Calculations on Al$_{2}$HfTi$_{2}$O$_{9}$ [R$\bar{3}$c] with r²SCAN yield a r2SCAN high-frequency relative permittivity of 4.58. With Meep, on r²SCAN, we obtain for Y4C5 [Pbam] an extinction ratio of the wire grid at 365 nm of 12.7 dB and a pass-axis transmittance of the wire grid at 365 nm of 68 %. Calculations on BeTe [F-43m] with HSE06 with spin-orbit coupling where it matters, over all directions yield a m$_{e}$* of 0.37 m_0. With LAK, we obtain for Gd5Zn2As3O5 [P3m1] an E$_{form}$ of -2.41 eV/atom.